Simulation summary

Task: estimate the GGA-PBE result for a two-dimensional structure of indium monotelluride.
Answer: ionisation energy 5.40 eV

Q: What does HSE give for diamond cubic silicon(001) (Fd-3m) (6.8 Å slab, dangling bonds saturated with H)?
A: The ionisation energy is 5.78 eV.

Q: What does r2SCAN+rVV10 give for a two-dimensional structure of ordered Sn$_{0.5}$Ge$_{0.5}$Bi$_2$Te$_4$ (C2/m) (number of layers: 2)?
A: The ionisation energy is 5.07 eV.

Task: estimate the HSE result for γ-stannous fluoride(001) (6.1 Å thick film).
Answer: ionisation energy 6.50 eV

Task: estimate the HSE06@PBE result for rock-salt lead telluride(110) (18.2 Å thick film).
Answer: ionisation energy 4.91 eV
When PbTe (Fm-3m) is measured, the ionisation energy is 5 eV (sum of gap and electron affinity).

Q: What does DFT-LDA give for a two-dimensional structure of alpha-mercuric iodide (1-layer)?
A: The ionisation energy is 6.32 eV.

Task: estimate the GGA-PBE result for the (100) surface of YSc4N5 (C2/m) (18.8 Å film).
Answer: ionisation energy 3.79 eV

Q: What does r²SCAN give for Si$_3$GeSn$_2$(100) (Imm2) (8.2 Å slab, dangling bonds saturated with H)?
A: The ionisation energy is 4.65 eV.

Q: What does GGA-PBE give for ordered ZnS$_{0.4}$Se$_{0.4}$Te$_{0.2}$(100) (I-4m2) (6.1 Å thick film)?
A: The ionisation energy is 5.20 eV.

Q: What does PBE+D3(BJ) give for a two-dimensional structure of romarchite (tin monoxide) (number of layers: 4)?
A: The ionisation energy is 4.20 eV.
Experiment gives SnO (P4/nmm) an ionisation energy of 4.65 eV (film, p-type, measured in air, photoelectron spectroscopy in air).

Q: What does GGA-PBE give for InGaAlSb$_3$(11-20) (P3m1) (8.9 Å thick film)?
A: The ionisation energy is 4.65 eV.

Task: estimate the r²SCAN result for Sr-122(101) (I4/mmm) (3.7 Å thick film) (remark: doubtful).
Answer: ionisation energy 4.62 eV